- intermetallic Hf4RuRh3 (I4/mmm, No. 139): r2SCAN Hf 5d partial density of states at the Fermi level per eV per Hf atom 0.65, Ru 4d partial density of states at the Fermi level per eV per Ru atom 0.39, Rh 4d partial density of states at the Fermi level per eV per Rh atom 0.63
- C26H26F2O2Ti (C2): r2SCAN+rVV10 shifted to the HSE06 gap photon energy hν at the 1 per micron onset of direct absorption 3.83 eV, theoretical offset of the absorption onset above the band gap 0.08 eV, photon energy hν at the 10 per micron onset of direct absorption 5.05 eV, coefficient of direct absorption for 589 nm light 0.00 per μm, photovoltaic efficiency limit of a 0.5 μm film from direct optical transitions 0.2 %
- LaCrGa5 (P4/mmm): r2SCAN ρλ along the worst axis 41.2 ×10⁻¹⁶ Ω m²
- CaGeTe2 (Pm): r2SCAN+rVV10 avg. Bader vol. (Ca) 14.5 Å3, avg. Bader vol. (Ge) 22.9 Å3, avg. Bader vol. (Te) 42.3 Å3